Simulation summary

| Compound | Space group | Functional | Atomic volume [A^3/atom] |
|---|---|---|---|
| La3RhIn4 | Im-3m | DFT-PBEsol | 27 |